Calculated properties

crystal	symmetry	system	method	mean nearest-neighbor separation [Å]	mean first-shell distance at the Cd site [Å]
Pt3Cd7	Im-3m	on the lattice of Pt3In7	DFT (r2SCAN)	2.788	2.880